the transition state for diffusion of S into the Mo(111) surface, 1.9 S atoms/nm², between its most stable site on the surface and that 2.15 to 4.3 Å deep | rev-vdW-DF2 (remark: the saddle leads to a state with a displaced host atom) | vibrational frequency of S in the fixed host (lower of two modes across the path) 413 cm⁻¹ | vibrational frequency of S in the fixed host (higher of two modes across the path) 500 cm⁻¹